Computed values

rhombohedral Ge2SSe (R3m, No. 160), Vac_S^× defect, supercell size: 28 atoms, reference: pure elements | LAK (remark: doubtful: it includes the strain energy of another functional's geometry) | defect formation energy: 1.96 eV
Al2PAs (P3m1), neutral As-on-P antisite, under +1.2% of biaxial strain in the (0001) plane, 36-atom cell, from the pure elements | PW91 (remark: doubtful: it includes the strain energy of another functional's geometry) | defect formation energy: 0.25 eV
monoclinic Li3GaAl2O6 (C2/m, No. 12), Vac_O^× defect (next to 1 Al, 2 Ga and 3 Li), supercell size: 36 atoms, reference: pure elements | DFT-PBEsol | defect formation energy: 5.50 eV
orthorhombic ZrTiSi4 (Amm2, No. 38), Vac_Si^× defect (site 4 of 4), supercell size: 54 atoms, reference: pure elements | DFT-PBE (remark: doubtful: it includes the strain energy of another functional's geometry) | defect formation energy: 1.34 eV
monoclinic In3Ga2As5 (Cm, No. 8), Li_i^× defect, supercell size: 30 atoms, reference: pure elements | DFT-PBEsol (remark: doubtful) | defect formation energy: -0.22 eV
Ge2SiC (P3m1), neutral Ge-on-C antisite, 36-atom cell, from the pure elements | PET-OMat-S (machine-learned potential) | defect formation energy: -1.54 eV
trigonal In3NPSb (P3m1, No. 156), Vac_N^× defect, supercell size: 24 atoms, reference: pure elements | DFT-PBEsol | defect formation energy: -1.21 eV
RbAgF3 (Pm-3m), neutral F vacancy, 35-atom cell, from the pure elements | DFT (r2SCAN) | defect formation energy: 2.19 eV
monoclinic HfZr7N8 (C2/m, No. 12), H_i^× defect, supercell size: 32 atoms, reference: pure elements | MACE-MPA-0 (machine-learned potential) | defect formation energy: 0.85 eV
trigonal Ga3AlP3As (P3m1, No. 156), Vac_Al^× defect, supercell size: 32 atoms, reference: pure elements | DFT (r2SCAN) | defect formation energy: 4.98 eV
orthorhombic Ga2AlAs2Sb (Imm2, No. 44), Vac_As^× defect (next to 4 Ga), supercell size: 30 atoms, reference: pure elements | DFT-PBEsol (remark: doubtful: it includes the strain energy of another functional's geometry) | defect formation energy: 3.37 eV
Ga2PAs (Pm), neutral Cu interstitial, 24-atom cell, from the pure elements | DFT (r2SCAN) | defect formation energy: 2.30 eV